Computed values

HSE06 on r²SCAN geometries gives an O atom (bonded to 1 In, 1 Ga and 1 Zn; 3.36 Å from the defect) at an O vacancy with one H 2.0 Å away (charge -1; as H on metal; the missing O was bonded to 3 In and 1 Ga; the metals nearest to the vacant site are Ga at 1.8 Å, In at 1.8 Å, In at 2.2 Å, In at 2.4 Å and Ga at 3.8 Å) in amorphous multicomponent oxide with In, Ga and Zn cations in a mole ratio of 3:2:1 (remark: such values missed their lab check; a learned potential made the glass; it may ionize in a larger cell; metals trap two of the electrons, and in HSE06 such forms are almost never as stable as charge +1) an electric quadrupole coupling constant C_Q of the O-17 nucleus of 3.96 MHz.
HSE06 on r²SCAN geometries gives an O atom (neighbours Ga at 1.84 Å (which has 4 O), Ga at 1.87 Å (4 O), In at 2.17 Å (5 O); 2.86 Å from the defect) at an O vacancy (charge +2; the missing O was bonded to 2 Ga and 1 Zn; nearest metals Zn at 2.2 Å, In at 2.5 Å, Ga at 2.7 Å, Ga at 3.0 Å and Zn at 3.2 Å) in amorphous In-Ga-Zn oxide (In:Ga:Zn = 2:3:1) (remark: such values missed their lab check; a learned potential made the glass) an electric quadrupole coupling constant C_Q of the O-17 nucleus of 5.52 MHz and an electric-field-gradient (EFG) asymmetry η of 0.39.